First-principles data

When a surface Mo atom (bonded to 10 Mo, and to O of the adsorbate; 0.1 Å above the adsorbate-free surface's top heavy atom; one of 2 alike) beside intact adsorbed butanal on bare Mo(110) (coverage 0.89 per nm²) is calculated with PBEsol ΔSCF on r2SCAN+rVV10 geometries (remark: its lab check passed, but had no case like this), the E_B(Mo 3d5/2) (E_F = 0, calibrated to one experimental line) is 227.86 eV and the Mo 3d5/2 chemical shift referenced to the substrate's own Mo 3d5/2 line is -0.04 eV.